According to r²SCAN+rVV10, NpSe4Cl6 (space group P-1) has a hole mass (at 15° from [01−1]) of 8.4 m_e, a hole mass (at 25° from the normal to the bc plane) of 12 m_e and a hole mass (at 6° from [1−1−1]) of 21 m_e.
At the r²SCAN+rVV10 level, Ba2HTeF (space group I-4m2) shows an electron mass (in the ab plane) of 0.88 m_e and an electron mass (along c) of 0.44 m_e.